First-principles data

[DD-PBE0] an O vacancy in amorphous In-Sn oxide (In:Sn = 5:1), Fermi level at the conduction band minimum, against ½O2 (remark: a learned potential made the glass; not checked against measurements): standard deviation of the formation energy over sites, charge state +2 = 0.68 eV
[HISS] chlorine-on-oxygen substitutional defect in amorphous indium-gallium-zinc oxide (In:Ga:Zn molar ratio of 10:1:1), E_F at the CBM, chemical potentials referenced to ½Cl2 and ½O2 (remark: a learned potential made the glass; not checked against measurements; some sites trap no further electrons): standard deviation of the formation energy over sites, charge state +1 = 0.81 eV
[r2SCAN] V_O in a-Ga-Zn-O (Ga:Zn = 1:2), E_F at the CBM, referenced to ½O2 (remark: a learned potential made the glass; not checked against measurements): standard deviation of the formation energy over sites, charge state +2 = 0.57 eV
[HSE06 (relaxed in HSE06)] an O vacancy in amorphous In-Sn-Zn oxide (In:Sn:Zn = 1:1:1), Fermi level at the conduction band minimum, against ½O2 (remark: a learned potential made the glass; not checked against measurements; some of its traps are shallow in r2SCAN, and may ionise in a larger cell): standard deviation of the formation energy over sites, charge state 0 = 0.39 eV